SrPb2CrF8 [P-1] by r2SCAN+U shifted to the HSE06 gap => direct-transition absorption onset at α = 1 × 10⁴ cm⁻¹ 4.28 eV, calculated absorption onset relative to the band gap 0.49 eV, direct-transition absorption onset at α = 10 × 10⁴ cm⁻¹ 6.53 eV, absorption coefficient at 589 nm from direct transitions 0.00 per μm, ideal solar cell efficiency for a 0.5 μm thick absorber with direct absorption only 0.0 %
Ti3Ru [Immm] by DFT-r2SCAN => ε2 at 0.5 eV excluding the intraband (Drude) term 54, ε2 at 0.75 eV excluding the intraband (Drude) term 42, ε2 at 1 eV excluding the intraband (Drude) term 27, ε2 at 1.25 eV excluding the intraband (Drude) term 27, ε2 at 1.5 eV excluding the intraband (Drude) term 33, ε2 at 2 eV excluding the intraband (Drude) term 28
BaSrAuIn [Amm2] by DFT-r2SCAN => heat of formation -0.6 eV atom⁻¹
NaMn5Br12 [C2/m] by DFT-HSE06 => largest magnitude of the magnetisation integrated over one Mn-centred atomic sphere 4.56 μB